Within HSEsol, a slab cut parallel to the (110) plane of Fe4Ge (~9 Å thick) (remark: doubtful) is found to have a work function of 3.86 eV. Within PBEsol, a slab cut parallel to the (10-10) plane of Mg6La2Ge3 (approximately 7 Å thick, indexed in the ordered unit cell, with Pb on the outermost Ge sites) is found to have a density of states within about 0.2 eV of the Fermi level of 0.604 states/eV per atom. Within r2SCAN, Pt2Ag3 (P2/m) is found to have a density of states within about 0.4 eV of the Fermi level of 0.441 states/eV per atom. An ultrathin sheet of Sn3S4Se2 (R3) (2 layers thick) was studied in r2SCAN+D3(BJ), where its mean electron effective mass equals 0.36 m_e. Within HSE06, a slab cut parallel to the (001) plane of BaMgAg (approximately 9 Å thick, indexed in the ordered unit cell, with Sr on the outermost Ba sites) is found to have a theoretical band gap of 0.00 eV. HfW3Mo4N8 (Pm) was studied in HSE06, where its formation energy equals -0.43 eV/atom. Mg3Se2Te(010) surface (Cc) (slab thickness = 6.5 Å) was studied in PBEsol, where its surface energy equals 0.45 J/m2. LaRhGa3(100) surface (I4mm) (slab thickness = 4.3 Å) was studied in PET-OMAD-S (machine-learned potential), where its surface energy equals 1.06 J/m2. hexagonal Fe3Ge(10-11) surface (slab thickness = 9.0 Å) was studied in WC, where its net magnetic moment equals 1.56 μB/atom. Within r2SCAN, the neutral hydrogen interstitial (H_i) in La7Ir3 (P63mc) (La-rich limit, 40-atom supercell) is found to have a formation energy of -0.90 eV. Within PBEsol, ilmenite CoTiO3(0001) surface (slab thickness = 4.6 Å) is found to have a surface energy of 0.76 J/m2. Within HSE06, Mg2LaSi2 (P4/mmm) is found to have a density of states within about 0.4 eV of the Fermi level of 0.274 states/eV per atom. Within r2SCAN+rVV10, Zn8CS7 (Cm) (close pair) (remark: doubtful: it includes the strain energy of another functional's geometry) is found to have an interaction energy of the pair (negative for attraction) of -0.175 eV. Within HSE06, a neutral copper antisite on the gallium site (Cu_Ga) in CuGaSnSe4 (I-4) (35-atom supercell) is found to have a theoretical widest gap near the Fermi level of 1.151 eV and a theoretical gap between filled and empty levels of 0.000 eV. As measured, undoped CuGaSnSe4 (tetragonal) has a band gap of 1.42 eV. Within mBEEF, MnRuCoSi (F-43m) is found to have a density of states within about 0.4 eV of the Fermi level of 0.538 states/eV per atom, a spin polarisation near the Fermi level of 82.74 % and a largest spin moment on one atom of 3.157 μB. A neutral Cr vacancy (14-fold site) in W4Cr5 (I4/mmm) (27-atom cell, Cr-rich) was studied in HSE06 (remark: doubtful: it includes the strain energy of another functional's geometry), where its formation energy equals 2.60 eV. Within LDA, Y2Cu3Ga2 (C2/m) is found to have a density of states within about 0.4 eV of the Fermi level of 0.516 states/eV per atom. TaCu2 (P6/mmm) was studied in PET-OMat-S (machine-learned potential), where its lowest optical phonon at the zone centre (negative if imaginary) equals 106.9 cm⁻¹. A neutral molybdenum vacancy (V_Mo) in MoSeTe (P63mc) (24-atom supercell) was studied in r2SCAN+rVV10, where its theoretical gap between filled and empty levels equals 0.000 eV. Within vdW-DF-cx, orthorhombic NiGe(010) surface (slab thickness = 5.1 Å) is found to have a density of states within about 0.4 eV of the Fermi level of 0.546 states/eV per atom. Within r2SCAN, CuAu2Sn4 (P-1) is found to have a density of states within about 0.4 eV of the Fermi level of 0.350 states/eV per atom. Within r2SCAN, K4SnPbSe2Te2 (Pm) is found to have a formation energy of -0.99 eV/atom. Within r2SCAN, tin incorporated on the germanium sublattice (Sn_Ge) in PdNiGe (P4/nmm) (sublattice concentration 1/8) is found to have a density of states within about 0.4 eV of the Fermi level of 0.224 states/eV per atom. bcc Ta(311) surface (slab thickness = 6.4 Å) was studied in r2SCAN, where its mean distance to the nearest neighbour equals 2.697 Å, its distance between the film's outermost nuclei equals 5.378 Å and its shortest distance between two atoms equals 2.581 Å.